DFT results

Compound, Symmetry, Case, Theory, Remark, Result
tetragonal Co2HfSi2, No. 139, "(001) biaxial strain, ε = -1.6%", PBEsol, -, D(E) averaged from about 0.2 eV below to about 0.2 eV above E_F 0.441 states/eV per atom; energy relative to the unstrained structure 8.193 meV/atom; mean in-plane stress σ_∥ (positive = tensile) -6.393 GPa
hexagonal AuLi, No. 194, -, PBEsol, -, D(E) averaged from about 0.2 eV below to about 0.2 eV above E_F 0.249 states/eV per atom; average Fermi velocity 8.203 10⁵ m/s
rhombohedral C2N3Nb4Ti, No. 166, at 5 GPa, r2SCAN, doubtful, D(E) averaged from about 0.2 eV below to about 0.2 eV above E_F 0.372 states/eV per atom
V2O2Se, I41md, -, r2SCAN, -, D(E) averaged from about 0.2 eV below to about 0.2 eV above E_F 0.603 states/eV per atom; spin polarization ratio near the Fermi energy 67.66 %; maximum local spin moment 1.536 μ_B
fluorite-type PtSn2, -, -, r²SCAN+SOC, -, D(E) averaged from about 0.2 eV below to about 0.2 eV above E_F 0.315 states/eV per atom; average Fermi velocity 8.732 10⁵ m/s
CuAl3, Pm-3m, -, r2SCAN, -, D(E) averaged from about 0.2 eV below to about 0.2 eV above E_F 0.343 states/eV per atom; average Fermi velocity 12.48 10⁵ m/s; shear modulus (VRH average) 44.94 GPa; Young's modulus E in the Hill approximation 118.1 GPa; energy per atom referenced to the C2/m structure 17.35 meV/atom; Voigt-Reuss-Hill Poisson ratio ν_VRH 0.314
tetragonal Cu2HfO4V, No. 123, -, LDA, -, D(E) averaged from about 0.2 eV below to about 0.2 eV above E_F 0.363 states/eV per atom; spin polarization ratio near the Fermi energy 45.22 %; maximum local spin moment 2.011 μ_B
TiVGe2Si2, F222, +3.38% shear strain between [001] and [100], PBE, -, D(E) averaged from about 0.2 eV below to about 0.2 eV above E_F 0.357 states/eV per atom